## ordered Ga0.5Al0.5Ni [Fm-3m], neutral Al on the Ni site, supercell size: 32 atoms
TPSS results
density of states within about 0.4 eV of the Fermi level: 0.388 states/eV per atom

## orthorhombic CoTe2 [Pnnm], Cu-for-Co substitution, 1-in-8 replacement
DFT-PBE results
density of states within about 0.4 eV of the Fermi level: 0.684 states/eV per atom
largest spin moment on one atom: 0.001 μB

## AlIrCu [Pmmm], neutral Ir vacancy defect, supercell size: 24 atoms
DFT-PBEsol results
density of states within about 0.4 eV of the Fermi level: 0.379 states/eV per atom

## Zr5CN4 [R-3m], neutral Zr vacancy defect (site 3 of 3), supercell size: 30 atoms
DFT-PBEsol results
density of states within about 0.4 eV of the Fermi level: 0.254 states/eV per atom